{"formula": "trigonal silver aluminum indium oxide (Ag6Al5InO12)", "sg": "P-31m, no. 162", "xc": "PBEsol", "enthalpy of mixing ΔH_mix from the P63/mmc end members AgInO2 and AgAlO2 [meV atom⁻¹]": 26.52}
{"formula": "orthorhombic Al3InSb2Bi2", "sg": "Fmm2, no. 42", "xc": "PBE+D3(BJ)", "formation energy [eV per atom]": 0.09}
{"formula": "rhombohedral Bi", "sg": "R-3m", "case": "(11-20) surface, 11.5 Å film", "xc": "LDA", "work function Φ [eV]": 4.52, "experimental value": "Bi (R-3m): work function = 4.4 eV (average over several experimental determinations)"}
{"formula": "orthorhombic Sc2TaNbN4O2", "sg": "Amm2, no. 38", "xc": "PBE", "transverse sound velocity v_t of the polycrystalline aggregate [km s⁻¹]": 2.823, "elastic-constant Debye temperature T_D [K]": 372.7}
{"formula": "trigonal Hf2MoSiC4", "sg": "P3m1, no. 156", "case": "Ta_Hf defect (site 1 of 2), substitution level 1/8", "xc": "r2SCAN", "remark": "doubtful: it includes the strain energy of another functional's geometry", "ΔE_sub [eV]": 0.60}
{"formula": "rhombohedral calcium carbodiimide (CaCN2)", "sg": "R-3m, no. 166", "case": "(11-20) surface plane, 5.6-Å-thick slab", "xc": "PBE", "electron affinity (EA) [eV]": 1.71}
{"formula": "hexagonal Pd6Ge2Si", "sg": "P-62m, no. 189", "xc": "LDA", "DOS near E_F (about ±0.2 eV) [states/eV per atom]": 0.260}
{"formula": "barium yttrium niobate (Ba2YNbO6)", "case": "(110) thin film, thickness t ≈ 9 Å", "xc": "r2SCAN", "ionization potential (IP) [eV]": 5.50}
{"formula": "orthorhombic indium aluminum nitride (In2AlN3)", "sg": "Cmc21, no. 36", "case": "(100) surface plane, 15.4-Å-thick slab", "xc": "PBE", "electron affinity (EA) [eV]": 4.41}
{"formula": "rhombohedral potassium yttrium tetrafluoride (KYF4)", "sg": "R-3m, no. 166", "case": "(11-20) surface plane, 6.0-Å-thick slab", "xc": "PBE0", "ionization potential (IP) [eV]": 10.16}
{"formula": "EuF2", "sg": "Fm-3m", "xc": "PBEsol", "lattice parameter a [Å]": 5.750, "crystallographic density D_x [g cm⁻³]": 6.637, "average distance from each atom to its closest neighbor [Å]": 2.490, "separation of the closest pair of atoms [Å]": 2.490, "experimental value": "a = 5.808 Å (fluorite type (C1)), density = 6.5 g/cm³ (cubic)"}
{"formula": "rhombohedral BeGeAs2", "sg": "R3m, no. 160", "case": "(11-20) surface plane, 7.6-Å-thick slab", "xc": "PET-OMAD-S (machine-learned potential)", "surface energy per unit area [J m-2]": 0.82}
{"formula": "rhombohedral ordered InP0.8As0.2", "sg": "R3m, no. 160", "case": "(11-20) surface plane, 6.4-Å-thick slab", "xc": "r2SCAN", "surface energy per unit area [J m-2]": 0.72}
{"formula": "tetragonal ordered AlP0.4As0.6", "sg": "I-4m2, no. 119", "case": "(100) surface plane, 7.9-Å-thick slab", "xc": "HSE06", "calculated minimum vertical band gap [eV]": 2.346}
{"formula": "β-tin elemental silicon", "case": "(001) surface plane, 7.9-Å-thick slab", "xc": "LDA", "work function Φ [eV]": 4.65, "experimental value": "Si (Fd-3m): work function = 4.85 eV (single crystal, (001) face, 2x1 reconstructed clean surface)"}
{"formula": "trigonal molybdenum aluminum germanide (MoAlGe)", "sg": "P3212, no. 153", "case": "Ga_Ge defect, substitution level 1/9", "xc": "PBE", "remark": "doubtful: it includes the strain energy of another functional's geometry", "ΔE_sub [eV]": 0.21}
{"formula": "NaBiO2", "sg": "C2/c", "xc": "HSE06@PBE", "calculated E_gap [eV]": 1.97}
{"formula": "trigonal SnSi5C6", "sg": "P3m1, no. 156", "xc": "HSE06", "calculated largest eigenvalue gap in the neighborhood of the Fermi level [eV]": 1.539, "calculated HOMO-LUMO energy gap ΔE_HL [eV]": 1.539}
{"formula": "monoclinic sodium tungsten molybdenum oxide (Na3WMo2O6)", "sg": "C2/m, no. 12", "xc": "PBE", "cell volume per atom [Å^3/atom]": 10.7}
{"formula": "trigonal magnesium mercury nitride (MgHg2N2)", "sg": "P-3m1, no. 164", "case": "V_N[0] defect, supercell size: 35 atoms", "xc": "r2SCAN", "DOS near E_F (about ±0.4 eV) [states/eV per atom]": 0.336}
{"formula": "trigonal ordered MoSe0.5Te1.5", "sg": "P3m1, no. 156", "case": "As_Te defect (site 3 of 3), doped with 8.33% arsenic", "xc": "rev-vdW-DF2", "lattice parameter a [Å]": 3.477, "lattice parameter c [Å]": 13.43, "average of the 3 shortest interatomic distances from the doping site [Å]": 2.530, "change in cell volume per atom [%]": -2.566}
{"formula": "trigonal gallium indium nitride (Ga5InN6)", "sg": "P3m1, no. 156", "case": "V_N[0] defect (site 5 of 6), supercell size: 48 atoms", "xc": "r2SCAN+D4", "remark": "doubtful", "total spin moment per cell [μB]": 0.500, "max. atomic spin moment m_s [μB]": 0.016}
{"formula": "trigonal tantalum disilicide (TaSi2)", "sg": "P3112, no. 151", "case": "Sb_Si defect, substitution level 1/18", "xc": "r2SCAN", "remark": "doubtful: it includes the strain energy of another functional's geometry", "ΔE_sub [eV]": 1.87}
{"formula": "Zr-Pd-Zn compound Zr2PdZn", "case": "(110) thin film, about 10 Å thick, with gold in place of the outermost palladium", "xc": "PBEsol", "work function Φ [eV]": 4.39}
{"formula": "tetragonal W-Pt-Cu-Al compound W2PtCuAl8", "sg": "P4/mmm, no. 123", "case": "Pt_Al[0] defect, supercell size: 24 atoms", "xc": "PBEsol", "DOS near E_F (about ±0.4 eV) [states/eV per atom]": 0.339}
{"formula": "hexagonal Ti2NBr", "sg": "P-6m2, no. 187", "xc": "MACE-MPA-0 (machine-learned potential)", "elastic constant C11 [GPa]": 271.6, "elastic constant C12 [GPa]": 63.07, "elastic constant C13 [GPa]": 63.87, "elastic constant C33 [GPa]": 294.2, "elastic constant C44 [GPa]": -333.0}
{"formula": "TaV2Mn3Sn2", "sg": "Amm2", "xc": "PBEsol", "crystallographic density D_x [g cm⁻³]": 9.714, "average distance from each atom to its closest neighbor [Å]": 2.568, "lattice parameter a [Å]": 4.381, "lattice parameter b [Å]": 5.851, "lattice parameter c [Å]": 9.137, "mean separation ⟨d⟩ between vanadium and its 12 closest neighbors [Å]": 2.755}
{"formula": "β-trisilicon tetranitride", "case": "O_i[0] defect, supercell size: 28 atoms", "xc": "SCAN", "calculated largest eigenvalue gap in the neighborhood of the Fermi level [eV]": 4.259, "calculated HOMO-LUMO energy gap ΔE_HL [eV]": 4.259, "experimental value": "undoped Si3N4 (amorphous): band gap = 5.0 eV (approximate value)"}
{"formula": "InAl2P3", "sg": "P3m1", "case": "(11-20) surface, 6.0 Å film", "xc": "PBE0@PBE", "ionization potential (IP) [eV]": 6.36}
{"formula": "Pt-Zn-Ga compound PtZnGa8", "case": "(010) thin film, thickness ≈ 12 Å, indices referred to the ordered cell", "xc": "PBE", "DOS near E_F (about ±0.2 eV) [states/eV per atom]": 0.389}
{"formula": "rhombohedral Ta3CN2", "sg": "R32, no. 155", "case": "Mo_Ta defect, substitution level 1/12", "xc": "PET-MAD-S 1.6 (machine-learned potential)", "ΔE_sub [eV]": 1.06}
{"formula": "Ge2SSe3", "case": "sheet", "xc": "PBE", "DOS near E_F (about ±0.4 eV) [states/eV per atom]": 0.234}